## bare (0001) face of ruthenium, reaction Hf(NMe2)4 → Hf(NMe2)3* + NMe2* (Hf(NMe2)4 = tetrakis(dimethylamido)hafnium) at a full inhibitor layer of (dimethylamino)dimethyl(octyl)silane (bound by SiMe2(nOct)(NMe2) → SiC12H28N* + ½ H2; 1.9 per nm²), less one molecule per cell,, 1.57 nm² cell
r2SCAN+rVV10 results
remark: not checked against measurements; the reference layer relaxed to a lower form
saddle-point energy relative to the isolated reactants: 0.35 eV
activation energy E_a referenced to the adsorbed state: 1.58 eV
ΔE_TS, inhibited minus uninhibited surface, each at its best site: 3.55 eV
reaction energy from the separated reactants to the adsorbed products: -0.04 eV

## amorphous SiO₂ surface bearing 4.1 OH groups per nm², reaction O-H* + Ru(tmm)(CO)3 → O-Ru(CO)3(tmm·H)* (Ru(tmm)(CO)3 = tricarbonyl(trimethylenemethane)ruthenium) at a full inhibitor layer of phenylphosphonic acid (bound by PhPO3H2 + OH* → PC6H6O3* + H2O; 3.4 per nm²), less one molecule per cell,, 1.45 nm² cell
optB88-vdW//r2SCAN+rVV10 results
remark: not checked against measurements; one patch of a glass that a learned potential made; the slab has a lower form
saddle-point energy relative to the isolated reactants: 0.52 eV
activation energy E_a referenced to the adsorbed state: 1.56 eV
ΔE_TS, inhibited minus uninhibited surface, each at its best site: 0.62 eV
reaction energy from the separated reactants to the adsorbed products: -0.17 eV

## amorphous Al₂O₃ surface bearing 7.2 OH groups per nm², reaction [C6H5N]H* + InMe3 → [C6H5N]InMe2* + CH4 (InMe3 = trimethylindium) at a full inhibitor layer of aniline (bound by aniline + OH* → C6H6N* + H2O; 4.5 per nm²), less one molecule per cell,, 1.11 nm² cell
optB88-vdW//r2SCAN+rVV10 results
remark: not checked against measurements; one patch of a glass that a learned potential made; the slab has a lower form
saddle-point energy relative to the isolated reactants: 0.31 eV
activation energy E_a referenced to the adsorbed state: 1.54 eV
reaction energy from the separated reactants to the adsorbed products: -1.01 eV
reaction energy between isolated reactants and isolated products: -1.07 eV

## bare Mo(110), reaction [C4H9S]* + InMe3 → Me* + [C4H9S]InMe2* (InMe3 = trimethylindium) at a full inhibitor layer of butanethiol (bound by BuSH → C4H9S* + ½ H2; 5.9 per nm²), less one molecule per cell,, 1.54 nm² cell
r2SCAN+rVV10 results
remark: not checked against measurements; from a constrained structure, not a true saddle; the top may be a constrained point on the way into the layer
saddle-point energy relative to the isolated reactants: 0.44 eV